DFT results

Q: What does rMS-RPBEl give for Hf2ZrS2TeSe3 (Cm) (remark: doubtful: it includes the strain energy of another functional's geometry)?
A: The excess enthalpy over a mechanical mixture of C2/m Hf2ZrS2Se4 and C2/m Hf2ZrS2Te4 is -0.605 meV per atom.